[PBEsol (partly with r²SCAN force constants) + T-matrix and Boltzmann transport] 4H-SiC in P63mc, I on C's site, 4H polytype, hexagonal (h) C site, charge +3, no free-carrier scattering, 1e20 defects/cm³, averaged over directions (remark: the same calculation in r2SCAN missed its lab check on dopants that give free carriers; the defect's scattering is probably a little low; from a small supercell, whose images affect the defect strongly): lattice thermal conductivity κL at 300 K for a boundary mean free path of 20 nm = 22.9 W/(m·K), lattice thermal conductivity κL at 300 K for a boundary mean free path of 100 nm = 45.2 W/(m·K), lattice thermal conductivity κL at 300 K for a boundary mean free path of 1000 nm = 69.8 W/(m·K)